Simulation summary

ordered Hf0.5Ti0.5RhAs (space group P-4m2, No. 115) was studied in WC (remark: doubtful: it includes the strain energy of another functional's geometry), where its energy relative to the composition-weighted average of TiRhAs and HfRhAs in their F-43m forms equals 8.782 meV/atom.